Calculated properties

PBEsol gives the Ruddlesden-Popper form of Sr$_4$Zr$_3$O$_{10}$ ((001) film, 0% epitaxial strain, P21/c structure) (remark: not checked against measurements; the Ruddlesden-Popper cell can't hold tilts that may lower it) a strain energy relative to the stress-free cell of 0.3 meV per formula unit and a mean in-plane stress (positive if tensile) of 0.0 GPa.
PBEsol gives perovskite SrTiO3 with 4 Ca for Sr in 8 formula units (one quasi-random cell, (111) film at +2% biaxial strain, space group P1) (remark: not checked against measurements; the perovskite cell's tilts and polarity may come from its cation order) a strain energy relative to the stress-free cell of 50.1 meV per formula unit.